ωB97M-V//r2SCAN+rVV10 predicts that an inhibitor layer of acetic acid (bound by AcOH + OH* → C2H3O2* + H2O) on amorphous SiO2 with 4.1 OH per 100 Å² of surface (1.45 nm² supercell) (remark: r2SCAN+rVV10 missed its lab check on layers' densities and losses; one patch of a glass that a learned potential made; the slab has a lower form) has a reaction energy per added molecule from 0 to 0.7 per nm² of -0.16 eV, a reaction energy per added molecule from 0.7 to 1.4 per nm² of 0.16 eV, a reaction energy per added molecule from 1.4 to 2.1 per nm² of -0.08 eV, a reaction energy per added molecule from 2.1 to 2.8 per nm² of 0.14 eV, a reaction energy per added molecule from 2.8 to 3.4 per nm² of 0.10 eV and a reaction energy per added molecule from 3.4 to 4.1 per nm² of 0.52 eV. r2SCAN on r2SCAN+rVV10 geometries gives a C atom (bonded to 3 H and Si; one of 3 alike) of intact adsorbed trimethyl(pyrrolidino)silane on Ru(0001), with a quarter layer of O in hcp hollows (2×2) (coverage 0.99 per nm²) (remark: the hole is probably overscreened in this small cell; a charge-transfer final state, so the main line may lie higher) a C Bader charge (core-hole state, incl. hole charge) of -1.41 e and a Bader electrons gained by the adsorbate upon core-hole creation (overestimates the charge transfer) of 0.52.